DFT results

DFT-r2SCAN predicts that Co3V (Pm-3m) has a saturation magnetization of 0.50 T and a spin polarization of the density of states at the Fermi level of -93 %.
DFT-r2SCAN gives LaY2ScO (P4/mmm) a colour parameter L* of 79, an a* (CIELAB colour) of 0.00, a CIELAB b* of 1 and a CIELAB chroma C* of 1.
DFT-HSE06 gives SnAu2Ag2 (P4/mbm) a calculated electronic band gap of 0.00 eV.
DFT-r2SCAN predicts that Zn6Cu5Pt (Immm) has a platinum 5d occupation number per atom of 9.4, a platinum 5d band centre (filled states only, Fermi level at zero) of -3.65 eV, a copper 3d occupation number per atom of 9.8, a copper 3d band centre (filled states only, Fermi level at zero) of -3.35 eV, a zinc 3d occupation number per atom of 10 and a zinc 3d band centre (filled states only, Fermi level at zero) of -7.73 eV.
DFT-r2SCAN gives GaZnIrCa (C2/m) (remark: metallic, and in good metals electrons carry most of the heat) a bulk/shear modulus ratio of 2.38, a longitudinal wave velocity of 3.76 km/s, a shear sound velocity of 1.95 km/s, a mean acoustic wave velocity of 2.19 km/s, a Debye temperature of 244 K and a minimum lattice thermal conductivity κ_min of 0.60 W/(m·K).
r2SCAN+rVV10 gives AgCs2Cl2F2 (Cmce) a magnetic moment of 0.14 Bohr magnetons per atom.
DFT-r2SCAN predicts that RhY2GeSi (C2/m) has a volume-normalized absorption cross section of a small nanosphere in water (400–700 nm) of 16 μm²/μm³ and a volume-normalized absorption cross section of a small nanosphere in water (700–1350 nm) of 6.5 μm²/μm³.
DFT-r2SCAN predicts that PuCrS3 (Pnma) has a Cr-site Vzz of -2.60 ×10²¹ V/m², a Cr quadrupolar asymmetry parameter ηQ of 0.65, a magnitude of CQ(Cr) of 9.42 MHz and a highest-frequency Cr NQR line of 5.03 MHz.
DFT-r2SCAN gives SnPtGe (F-43m) a bare plasma frequency ωpl of 5.96 eV, an RMS Fermi velocity of 9.22 ×10⁵ m/s and a ρλ of 13.2 ×10⁻¹⁶ Ω m².
DFT-r2SCAN gives GaPtO2 (R-3m) an avg. Bader vol. (Pt) of 17.6 Å³, an avg. Bader vol. (Ga) of 6.7 Å³ and an avg. Bader vol. (O) of 10.2 Å³.
DFT-r2SCAN gives PtRhCr (C2/m) a shortest Cr–Rh distance of 2.62 Å and a shortest Cr–Pt distance of 2.65 Å.
r2SCAN+U predicts that MgCuAg2Ba2F14 (P-1) has a magnetic moment of 0.00 Bohr magnetons per atom.
DFT-r2SCAN predicts that Ti6CN3 (P2_1/m) has a Ti 3d partial density of states at the Fermi level per eV per Ti atom of 0.59, a C 2p partial density of states at the Fermi level per eV per C atom of 0.073 and a N 2p partial density of states at the Fermi level per eV per N atom of 0.064.
r2SCAN+rVV10 shifted to the HSE06 gap predicts that SmCsSe4 (P4/nbm) has an ordinary index no at 589 nm (E ⊥ c) of 3.02 and an index of refraction along c at a wavelength of 589 nm of 2.38.
r2SCAN+U+rVV10 gives TiCs2Br4 (I4/mmm) a volume of 36.7 Å³/atom.
DFT-r2SCAN predicts that ZrNb2Al (Cmcm) has a ΔHf of -0.22 eV atom⁻¹.